Calculated properties

| Formula | Symmetry | Method | Mean distance from the C site to its 4 nearest neighbours [Å] |
|---|---|---|---|
| SiC | Cm | r2SCAN meta-GGA | 1.837 |
| C3Ge7Sn6 | Pm, No. 6 | r2SCAN meta-GGA | 2.121 |